Computed values

formula  symmetry  theory  remark  result
TiNaTlF6  #216  rSCAN  doubtful: it includes the strain energy of another functional's geometry  formation energy per atom -3.2 eV per atom
LiRhGa2  Fm-3m  DFT-r2SCAN  -  incompressibility 123 GPa
Cr2TiSi6  #21  DFT-PBE  -  D(E) averaged from about 0.2 eV below to about 0.2 eV above E_F 0.573 states/eV per atom
ordered W0.5Mo0.5Te2  #187  rev-vdW-DF2  -  CBM effective mass 0.46 mₑ